Computed values

Crystal	Symmetry	System	Method	Calculated E_g (direct) [eV]
ZnAlAsS	R3m	-	HSE06	2.290
HgZnCdSe3	Cc	-2% uniaxial strain along [010]	TPSSh	0.939
InAlB2N4	Pm	on the lattice of GaAlB2N4	GGA-PBEsol	2.602
As2Mg2Sr	P-3m1, #164	under uniaxial strain of +4.5% in the [0001] direction, other dimensions fixed	GW (G0W0 from PBEsol)	2.034